First-principles data

formula & system & theory & remark & result \\
\hline
Ga-doped polar orthorhombic ZrO$_2$ (Pca2₁) with Ga on 6.25% of cation sites and charge-compensating vacancies on 1.56% of O sites & (001) film, -3% biaxial strain, Zr$_{30}$Ga$_2$O$_{63}$ SQS cell, single domain, axis 1 = long axis, axis 3 ∥ P (fluorite reference) & r²SCAN+rVV10 & not checked against measurements & C$_{44}$ 76 GPa; C$_{55}$ 79 GPa; C$_{66}$ 128 GPa \\
polar orthorhombic (Pca21) Hf0.5Zr0.5O2 with Mg on 3.12% of the cation sites and compensating vacancies on 1.56% of the O sites & (111) film at +2% biaxial strain, one quasi-random Zr16Hf15MgO63 cell, uniform polarization reversal with the polar and spacer layers swapping roles & DFT (PBEsol) & not checked against measurements & ΔE(reversed − initial), same dopant site occupancy 12.4 meV per formula unit; c-axis spontaneous polarization, half the polarization change on switching 45.7 μC cm⁻² \\